## SnGeIn<sub>4</sub>Se<sub>8</sub> [R3m]
DFT-r2SCAN results
formation energy: -0.5 eV per atom